First-principles data

| Compound | Symmetry | Case | Theory | Frequency below which heat is carried (50%) [cm-1] | Frequency below which heat is carried (90%) [cm-1] |
|---|---|---|---|---|---|
| Ni₂Mn₃O₈ | C2/m | temp. 600 K | r2SCAN+U | 85 | 220 |
| NiAs2O6 | P-31m | at 600 K | r2SCAN+U | 107 | 317 |
| SmRhO3 | Pnma | at 600 K | r2SCAN | 72 | 236 |
| AlNbO₄ (aluminium niobate) | P2/c | temp. 300 K | r2SCAN | 100 | 333 |
| Ti₃B₄ | Immm | temp. 600 K | r2SCAN | 142 | 259 |
| AgNiAlF₆ | P3̄1c | temp. 600 K | r2SCAN+U | 59 | 262 |
| La₃Y₂Ga₃O₁₂ | Ia3̄d | temp. 300 K | r2SCAN | 43 | 128 |
| β-molybdic oxide | P2₁/c | temp. 600 K | r2SCAN | 119 | 700 |
| Gd₇CoI₁₂ | P1 | temp. 600 K | r2SCAN+rVV10 | 21 | 47 |
| Ba4GaSbO8 | Cmmm | at 600 K | r2SCAN | 53 | 294 |
| Ba₆TeS₄ | Cmcm | temp. 300 K | r2SCAN+rVV10 | 41 | 74 |
| Sc₂S₃ (scandium sesquisulfide) | Fddd | temp. 600 K | r2SCAN | 63 | 153 |
| AlMoO₄ | Cmmm | temp. 600 K | r2SCAN+U | 130 | 352 |
| K₂CaMgSb₂ | P4̄m2 | temp. 300 K | r2SCAN+rVV10 | 41 | 97 |
| YNb3S6 | P63/mcm | at 300 K | r2SCAN | 75 | 157 |
| FeF3 | Fd-3m | at 300 K | r2SCAN+U | 59 | 213 |